First-principles data

[r2SCAN] Ta2CN (space group P63/mmc, no. 194): net moment = 0.00 μB per atom
[r2SCAN] Er4Pt3Ga (space group Pmm2, no. 25) (remark: 4f moments left out): net moment = 0.00 μB per atom
[r2SCAN] Ca2NiPdO6 (space group C2/m, no. 12): net moment = 0.00 μB per atom
[r2SCANh] SrPbCu4O4 (space group P21/c, no. 14): net moment = 0.00 μB per atom
[r2SCAN+rVV10] BaBi2O4 (space group C2/c): net moment = 0.00 μB per atom
[PBEsol] CaZr2N3 (space group P-3m1, no. 164): net moment = 0.00 μB per atom
[r2SCAN] TiPtGa (space group P63/mmc, no. 194): net moment = 0.00 μB per atom
[r2SCAN+rVV10] CaAg2Al3 (space group P6/mmm, no. 191): net moment = 0.00 μB per atom
[r2SCAN+rVV10] Cs2Ba2SbP (space group Cmm2, no. 35): net moment = 0.00 μB per atom
[PBEsol] BaTaN2 (space group P4/nmm): net moment = 0.00 μB per atom
[r2SCAN] CrB3 (space group R-3m): net moment = 0.00 μB per atom
[r2SCAN+rVV10] NaSnS2 (space group R-3m, no. 166): net moment = 0.00 μB per atom
[r2SCAN] Mn2Ru4N (space group P-3m1): net moment = 0.00 μB per atom
[r2SCAN+rVV10] MgGa2Te2Se2 (space group C2, no. 5): net moment = 0.00 μB per atom
[r2SCAN] ZnSc8Hf4Zr2N15 (space group I4/m, no. 87): net moment = 0.00 μB per atom
[LDA] NaPt2Be2 (space group I4/mmm, no. 139): net moment = 0.00 μB per atom